DFT results

Calculations on zinc-blende AlN (at 6 GPa) with DFT-LDA yield a m_e* of 0.37 m_e.
Calculations on Xe [Fm-3m] with DFT-LDA yield a m_e* of 0.33 m_e.
Calculations on As1 Bi1 Ir2 S2 [P21] with TASK yield a m_e* of 0.69 m_e.
With optB88-vdW, we obtain for C6H6IP [P21/m] (-2.4% uniaxial strain along [010]) a m_e* of 1.17 m_e.